Computed values

Task: estimate the r²SCAN result for P-on-Ni substitution at the coincidence heterointerface of Pnma NiSi(010) and WC-prototype TaN(0001) with Ta termination (1 solute per 1.42 nm², 5:19 surface unit cell match, twist angle 7.4°, TaN strain 3.5% and -3%) (remark: not checked against measurements; an idealized interface, with no sites tried inside the TaN; the host has moments that may be an artifact; the conductor would break within itself first).
Answer: bulk-to-surface segregation energy (substitutional in NiSi to the TaN fracture face, negative when the surface is preferred) -4.70 eV